Calculated properties

When the Cs$_{2}$HgAsI$_{6}$ (331) surface [Fm-3m] is calculated with r²SCAN+rVV10, the surface formation energy is 0.22 J/m^2.
We ran DFT (r2SCAN) on the hexagonal Laves phase ScFe$_{2}$ (0001) surface [P6$_{3}$/mmc] and found that its surface formation energy is 2.07 J/m^2.
We ran r²SCAN+rVV10 on the Ag$_{2}$SiSeS$_{2}$ (310) surface [Cmc2$_{1}$] (remark: perhaps lowered by a distortion) and found that its surface formation energy is 0.43 J/m^2.
When the Th$_{2}$C (10-14) surface [R-3m] is calculated with DFT (r2SCAN), the surface formation energy is 1.02 J/m^2.
We ran r²SCAN+rVV10 on the (112) surface of TaW3 [Immm] and found that its surface formation energy is 3.74 J/m^2.
We ran DFT (r2SCAN) on the (10-10) surface of ZrNb3In2C2 [P3m1] and found that its surface formation energy is 1.82 J/m^2.
We ran DFT (r2SCAN) on the ScCuSi (11-21) surface [P-62m] and found that its surface formation energy is 1.61 J/m^2.
We ran r²SCAN+rVV10 on the (11-20) surface of stillwellite-type PrGeBO5 [P31] and found that its surface formation energy is 1.06 J/m^2.
We ran r²SCAN+rVV10 on the Li$_{2}$HgBi (110) surface [Fm-3m] and found that its surface formation energy is 0.56 J/m^2.
We ran DFT (r2SCAN) on the La$_{2}$BC (40-1) surface [C2/m] and found that its surface formation energy is 0.86 J/m^2.
We ran DFT (r2SCAN) on the ε-TiO (11-20) surface and found that its surface formation energy is 1.86 J/m^2.
When the Zr$_{3}$AuS (130) surface [Cmcm] is calculated with DFT (r2SCAN), the surface formation energy is 1.20 J/m^2.